Relaxed structures from a DFT study of gaseous MgCp(NHtBu); name: (tert-butylamido)(cyclopentadienyl)magnesium

They can include metastable forms and fragments. An ion may have rearranged or come apart. Learned potentials proposed many of the starting structures.

The neutral form of MgCp(NHtBu) (9 C, 15 H, 1 Mg and 1 N atoms, singlet), relaxed in ωB97X-D3(BJ):
26
pbc="F F F"
Mg 0.498 0.399 -1.006
C 0.367 -1.16 -2.708
C 1.633 -0.519 -2.802
C 1.41 0.858 -3.081
C 0.005 1.067 -3.166
C -0.64 -0.179 -2.934
H 0.197 -2.221 -2.522
H 2.605 -1.003 -2.697
H 2.181 1.615 -3.232
H -0.49 2.013 -3.39
H -1.716 -0.357 -2.95
C 0.649 -0.528 2.888
C -0.274 0.082 1.819
C -1.328 0.97 2.503
C -0.983 -1.049 1.062
N 0.495 0.845 0.839
H 1.191 0.27 3.421
H 1.397 -1.184 2.416
H 0.087 -1.113 3.636
H -1.923 0.41 3.245
H -2.012 1.397 1.753
H -0.837 1.807 3.026
H -1.593 -1.679 1.728
H -0.246 -1.71 0.571
H -1.662 -0.636 0.292
H 0.987 1.605 1.288

The cation of MgCp(NHtBu) (9 C, 15 H, 1 Mg and 1 N atoms, charge +1, doublet), relaxed in ωB97X-D3(BJ):
26
pbc="F F F"
Mg 0.479 1.013 -0.41
C 2.344 2.232 -0.742
C 2.459 1.016 -1.481
C 1.418 0.993 -2.455
C 0.659 2.193 -2.318
C 1.232 2.959 -1.259
H 3.022 2.571 0.043
H 3.244 0.267 -1.363
H 1.266 0.222 -3.213
H -0.176 2.5 -2.951
H 0.91 3.951 -0.939
C -0.251 -1.734 -0.069
C -1.043 -1.104 1.08
C -2.562 -1.324 0.911
C -0.574 -1.636 2.452
N -0.791 0.323 1.048
H 0.836 -1.564 0.051
H -0.584 -1.342 -1.049
H -0.391 -2.823 -0.107
H -2.766 -2.404 0.929
H -2.921 -0.919 -0.047
H -3.125 -0.854 1.732
H -0.753 -2.721 2.489
H 0.501 -1.457 2.605
H -1.135 -1.167 3.274
H -1.298 0.81 1.789

The anion of MgCp(NHtBu) (9 C, 15 H, 1 Mg and 1 N atoms, charge -1, doublet), relaxed in ωB97X-D3(BJ):
26
pbc="F F F"
Mg 1.271 0.855 -0.932
C 1.628 -0.794 -2.733
C 1.66 0.481 -3.354
C 0.378 1.071 -3.211
C -0.451 0.154 -2.511
C 0.322 -0.998 -2.216
H 2.464 -1.492 -2.659
H 2.531 0.946 -3.817
H 0.083 2.058 -3.571
H -1.494 0.318 -2.233
H -0.02 -1.88 -1.672
C -0.809 0.926 2.928
C -0.387 0.073 1.715
C -1.637 -0.218 0.871
C 0.177 -1.271 2.234
N 0.588 0.784 0.907
H -1.234 1.882 2.583
H 0.069 1.155 3.558
H -1.556 0.411 3.56
H -2.415 -0.729 1.466
H -1.383 -0.86 0.015
H -2.052 0.723 0.477
H -0.555 -1.832 2.846
H 1.076 -1.09 2.846
H 0.478 -1.898 1.379
H 1.264 1.225 1.525
